Simulation summary

SiSbTe3 in R-3, isolated sheet, 4 monolayers by r2SCAN+rVV10 -> ionization energy 4.81 eV
K<sub>2</sub>PdS<sub>2</sub> in Cmc2<sub>1</sub>, No. 36, (010) surface, film thickness 11.5 Å by r2SCAN -> ionization energy 3.17 eV
BaSn<sub>2</sub>Te<sub>3</sub> in P-3m1, No. 164, (11-20) surface, film thickness 9.2 Å by optB88-vdW -> ionization energy 4.17 eV
LaBiO<sub>2</sub>Te in I4mm, No. 107, (100) surface, film thickness 4.0 Å by r2SCAN -> ionization energy 4.61 eV
MgC<sub>2</sub> in P4<sub>2</sub>/mnm, No. 136, (100) surface, film thickness 7.8 Å by LDA -> ionization energy 6.30 eV
Cu<sub>2</sub>SiS<sub>3</sub> in Cmc2<sub>1</sub>, No. 36, (110) surface, film thickness 16.3 Å by HISS -> ionization energy 6.42 eV
Ge<sub>6</sub>SiC in Cm, No. 8, (010) surface, film thickness 9.4 Å by HSE06 -> ionization energy 4.83 eV
Pb<sub>4</sub>SnS<sub>5</sub> in I4/m, No. 87, (110) surface, film thickness 19.7 Å by LDA -> ionization energy 4.33 eV
Cd2ZnSeTe2 in Cmc21, (010) surface, 11.4 Å film by sX-LDA -> ionization energy 6.00 eV
MgLa<sub>2</sub>O<sub>4</sub> in Cmce, No. 64, (110) surface, film thickness 10.0 Å by HSE06 -> ionization energy 5.53 eV
TlInF<sub>3</sub> in C2/m, No. 12, (110) surface, film thickness 8.4 Å by HISS -> ionization energy 6.88 eV
LiMgCl2Br in P21/m, (010) surface, 9.4 Å film by WC -> ionization energy 6.91 eV